Simulation summary

| Compound | Space group | Theory | Remark | net magnetization [μB per atom] |
|---|---|---|---|---|
| KNaSb2F10 | P1 | r2SCAN+rVV10 | - | 0.0 |
| Mg2V2O7 | P-3 | r2SCAN+rVV10 | - | 0.0 |
| Ag4V2O7 | C2 | r2SCAN | - | 0.0 |
| RhIrGe | Pnma | r2SCAN | - | 0.0 |
| Ba5PS3 | P2/m | r2SCAN+rVV10 | the magnetic order is undecided | 0.1 |
| Ni2Cd3Ge | Fd-3m | r2SCAN | - | 0.0 |
| CaIn2S4 | Fddd | r2SCAN+rVV10 | - | 0.0 |
| Ir6BeGa4Si | P4mm | r2SCAN | - | 0.0 |
| Sr2Al2S5 | Cmcm | HSE06 | - | 0.0 |
| BaCaNF | Pmmn | HSE06 | - | 0.0 |
| Ir2Pt2Zn | R-3m | LDA | - | 0.0 |
| Co4Ru2OsGa5 | P4/mmm | r2SCAN | - | 0.0 |